| formula | system | theory | remark | solution energy (taking up bixbyite In2O3 and giving off rutile TiO2) [eV per In] | change on doping in the vacuum-level step (face near the dopants minus far face) [eV] |
|---|---|---|---|---|---|
| 6-cation-layer rutile (P42/mnm) TiO₂(110) slab in vacuum | p(2×1), clean surfaces, 2 In on Ti sites plus 1 O vacancy per 38 Å², dopants one cation layer below the surface | PBEsol on r2SCAN+rVV10 geometries | not checked against measurements | 1.130 | -0.27 |